Compound	Case	Theory	Remark	Transition level above valence band of GaN (+3/+1) [eV]	Transition level below conduction band of GaN (+3/+1) [eV]	Transition level above valence band of Al0.25Ga0.75N (+3/+1) [eV]	Transition level below conduction band of Al0.25Ga0.75N (+3/+1) [eV]	Transition level above valence band of GaN (+1/0) [eV]	Transition level below conduction band of GaN (+1/0) [eV]
N vacancy near the interface of Al0.25Ga0.75N strained in-plane to the GaN(0001) lattice	6.2 Å into the GaN from interface 2, the N face, (000-1), of GaN against Al0.25Ga0.75N, at a site bonded to 4 Ga	HSE06 hybrid DFT	one site in one model; this method missed its lab check	0.47	2.74	0.62	3.09	3.12	0.10